First-principles data

At the PBEsol level, the (10-10) surface of SrPtIn (P-62m) (13.1 Å film) shows a work function of 2.62 eV.
At the MS-PBEl level, a (110) slab of HfTi2C2N (I4mm, No. 107) (film thickness 6.6 Å) shows a work function of 3.29 eV.
At the HISS level, a (110) surface slab of palladium telluride (Pd8Te) (with a thickness of about 12 Å) (remark: doubtful: this k-mesh is coarse for a metal) shows a work function of 5.05 eV.
At the PBEsol level, a (010) slab of titanium vanadium silicide (Ti2VSi3) (Amm2, No. 38) (film thickness 5.6 Å) shows a work function of 4.58 eV.
According to PBEsol, a (110) slab of cesium uranium silver selenide (CsUAgSe3) (Cmcm, No. 63) (film thickness 8.1 Å) has a work function of 3.77 eV.
According to BLYP, a (001) slab of hafnium nickel carbide (Hf2NiC) (Cmcm, No. 63) (film thickness 10.1 Å) has a work function of 2.88 eV.
According to LDA, the (11-20) surface of Mg4IrPtSi2 (P-6m2) (10.5 Å film) has a work function of 4.13 eV.
According to PBEsol, a Ta dopant on a Ti site in a sheet of TiS2 (titanium disulfide) (dopant: Ta, 6.25%) has a work function of 5.69 eV.
At the r2SCAN level, the (001) surface of Nb2V2C3 (C2/m) (5.0 Å film) shows a work function of 3.98 eV.
At the vdW-DF3-opt2 level, the (10-10) surface of Y3NiZn2Al3 (P-62m) (18.0 Å film) shows a work function of 3.30 eV.
According to optPBE-vdW, a (11-20) slab of BaPd2Ga intermetallic (R-3m, No. 166) (film thickness 6.6 Å) has a work function of 3.42 eV.
According to HISS, a (10-10) surface slab of AuBi intermetallic (with a thickness of about 12 Å) has a work function of 4.10 eV.
According to r²SCAN+rVV10, a freestanding sheet of palladium tantalum fluoride (PdTaF6) has a work function of 6.11 eV.
According to HSE12, a (110) slab of Ti4MoCo3 intermetallic (P4/mmm, No. 123) (film thickness 6.4 Å) has a work function of 4.43 eV.
At the BEEF-vdW level, a (001) slab of Ti2Ni3 intermetallic (Cmcm, No. 63) (film thickness 8.5 Å) shows a work function of 4.40 eV.
At the r2SCAN level, a (100) surface slab of Pd7In intermetallic (roughly 8 Å in thickness, outermost In sites occupied by Al) shows a work function of 4.96 eV.
At the SCAN+rVV10 level, a (0001) surface slab of Rh2In3 intermetallic (with a thickness of about 11 Å) shows a work function of 4.54 eV.
According to r2SCAN, the (100) surface of V4WRu (Cmmm) (4.2 Å film) has a work function of 4.63 eV.
At the MS-B86bl level, a (010) slab of SrZn2Al5 intermetallic (Immm, No. 71) (film thickness 18.3 Å) shows a work function of 3.92 eV.
According to r²SCAN+rVV10, a (100) slab of V3Co7 intermetallic (C2/m, No. 12) (film thickness 12.4 Å) (remark: doubtful) has a work function of 4.04 eV.
According to r2SCAN, a (0001) slab of hafnium indium nitride (Hf6In2N) (P-3m1, No. 164) (film thickness 20.4 Å) has a work function of 4.29 eV.
According to r2SCAN, a (11-20) slab of Ti2In intermetallic (P6_3/mmc, No. 194) (film thickness 9.4 Å) has a work function of 4.44 eV.
According to optB88-vdW, a (110) slab of W5Mo intermetallic (C2/m, No. 12) (film thickness 12.0 Å) has a work function of 4.26 eV.
According to HSEsol, a freestanding sheet of platinum tin niobium sulfide (PtSnNb2S8) (Pm, No. 6) (2 monolayers) has a work function of 6.05 eV.
According to PBEsol, a (10-10) slab of Sc3Sb2S (P-3m1, No. 164) (film thickness 13.6 Å) has a work function of 3.61 eV.
At the HSE12 level, a Br dopant on a S site (site 3 of 3) in a sheet of In2S3 (indium sulfide) (substitution level 1/12) (remark: doubtful) shows a work function of 4.19 eV.
At the vdW-DF2 level, a (10-10) slab of titanium iridium phosphide (TiIrP) (P-62m, No. 189) (film thickness 16.1 Å) shows a work function of 4.37 eV.
At the r2SCAN level, the (100) surface of BaMnFeAs2 (I-4m2) (5.9 Å film) shows a work function of 3.28 eV.
At the LDA level, the (010) surface of MoCr (Cmmm) (10.7 Å film) shows a work function of 4.54 eV.
According to r2SCAN, the (101) surface of Ba5Ag (P4/mmm) (8.1 Å film) has a work function of 2.34 eV.
According to r2SCAN, a (110) slab of Sc2RhZn intermetallic (P4/mmm, No. 123) (film thickness 4.6 Å) has a work function of 3.51 eV.
According to rMS-RPBEl, a (11-20) slab of 3R-calcium digermanide (film thickness 9.9 Å) has a work function of 3.45 eV.